Computed values

The C_Al-C_Al complex in α-alumina (charge +2, atom: O with 1 C at 1.27 Å and 2 Al at 1.96 to 2.21 Å, 1.3 Å from the defect) was studied in DFT-r2SCAN, where its O Bader charge q (ground state) equals -1.34 e and its change in O Bader charge relative to the perfect crystal equals 0.33 e.

Within r²SCAN on r²SCAN+rVV10 geometries, a surface O atom (bonded to 2 Hf, and to Hf of the adsorbate; 0.2 Å below the adsorbate-free surface's top heavy atom) beside the adsorbed product of the step O-H* + HfCl4 → O-HfCl3* + HCl on hydroxylated monoclinic HfO2(001), with 7.6 bridging OH per nm² (coverage 0.95 per nm²) (remark: the product may have lower forms) is found to have a ground-state q_Bader(O) of -1.29 e and a final-state Bader charge of O, including the core-hole charge of -0.79 e.

A surface O atom (bonded to Si, and to Si of the adsorbate; 0.3 Å below the adsorbate-free surface's top heavy atom) beside the adsorbed product of the step O-SiMe3* + H2O2 → O-SiMe2(OMe)* + H2O (earlier: SiMe3(NMe2) binds at O-H and loses NMe2 as HNMe2) on α-cristobalite SiO2(101) with 4.9 single silanols per nm² (coverage 0.61 per nm²) was studied in r²SCAN on r²SCAN+rVV10 geometries (remark: the product may have lower forms), where its ground-state q_Bader(O) equals -1.64 e and its final-state Bader charge of O, including the core-hole charge equals -0.92 e.

Within r²SCAN on r²SCAN+rVV10 geometries, a surface O atom (bonded to H, Ga and In; donating an H bond to O; 2.7 Å below the surface's top heavy atom) of a-InGaZnO₄ (6.9 OH/nm²) (remark: one small patch, and a learned potential made the glass; the surface is metastable, as it has a lower form) is found to have a ground-state q_Bader(O) of -1.35 e and a final-state Bader charge of O, including the core-hole charge of -0.85 e.

Within DFT-r2SCAN, the Ge_Zr-Oᵢ complex in monoclinic zirconia [P2₁/c] (O site (4 × Zr, 2.15–2.27 Å), q = 0) is found to have a q_Bader(O) for one atom 1.0 Å from the defect center of -0.70 e, a q_Bader(O) for one atom 1.9 Å from the defect center of -0.69 e, a q_Bader(O) averaged over 3 atoms 2.2 Å from the defect center of -1.32 e, a q_Bader(O) for one atom 2.4 Å from the defect center of -1.32 e, a q_Bader(O) for one atom 2.5 Å from the defect center of -1.28 e and a q_Bader(O) for one atom 2.8 Å from the defect center of -1.31 e.